We ran r2SCAN on an additional Cl atom in a-Ti37Al27C36 (in one cell, at the highest saddle of the easiest endless path, with nearby atoms Al 2.35, Al 2.44, Ti 2.46, Ti 2.47, Ti 2.86 Å away, without zero-point energy) (remark: not checked against measurements; a site's energy may be too low, if the glass itself settled; a most stable site has a host atom moved to another place, and a lower one may have been missed; for H in metallic glasses such barriers are mostly above the measured ones; a learned potential made the glass) and found that its energy barrier to diffusion E_diff is 2.14 eV. When an additional F atom in a-Ti35Si22N43 (in one cell, at the highest saddle of the easiest endless path, with nearby atoms Si 1.76, Ti 1.98, N 2.30 Å away, without zero-point energy) is calculated with PBEsol on rescaled r2SCAN geometries (remark: not checked against measurements; the glass itself settled at a site, which makes this unsure; for H in metallic glasses such barriers are mostly above the measured ones; a learned potential made the glass), the energy barrier to diffusion E_diff is 2.21 eV. When an additional Cl atom in a-Ru50Ta50 (mean of the supercells, without zero-point correction) is calculated with r2SCAN (remark: not checked against measurements; a site's energy may be too low, if the glass itself settled; an unconverged hop may be higher; for H in metallic glasses such barriers are mostly above the measured ones; a learned potential made the glass), the energy barrier to diffusion E_diff is 2.20 eV. We ran RPBE on rescaled r2SCAN geometries on an extra F atom in amorphous Ta2N (in one cell, at the highest saddle of the easiest endless path, with nearby atoms Ta 2.03, Ta 2.08, Ta 2.27, N 2.31 Å away, without zero-point energy) (remark: not checked against measurements; a cell of the glass isn't fully settled; a most stable site has a host atom moved to another place, and a lower one may have been missed; for H in metallic glasses such barriers are mostly above the measured ones; a learned potential made the glass) and found that its energy barrier to diffusion E_diff is 3.15 eV.